DFT results

We ran SevenNet-0 (machine-learned potential) on Ga2Al2BAs5 (R3m) (uniaxially strained by -3.6% along [0001]) and found that its strain energy per atom is 9.520 meV per atom and its uniaxial stress (+ tensile, − compressive) is -3.923 GPa.
We ran AM05 on Ta2Mn3Ge (R-3m) (parallel magnetic moments) and found that its average volume per atom is 13.2 Å³/atom.
We ran SCAN+rVV10 on pyrite-type SiN2 (+2.4% biaxial (001) strain at constant perpendicular cell length) and found that its theoretical Eg (direct) is 6.067 eV.
When TiWCo9Cu (R3m) (uniaxially strained by -0.75% along [1-100]) is calculated with r²SCAN (remark: doubtful), the net magnetization is 0.86 Bohr magnetons per atom.
When ordered Mg0.25Zn0.75Se (Cm) is calculated with HSE06, the ΔHf is -1.00 eV per atom.
We ran PBEsol on Cu2SiTe3 (Imm2) and found that its bulk modulus B0 is 62 GPa.
We ran r2SCANh on C8H6IN (P-1) and found that its theoretical VBM–CBM gap is 3.96 eV.
We ran PBEsol on HfMn2As2 (I4/mmm) and found that its ΔHf is -0.35 eV per atom.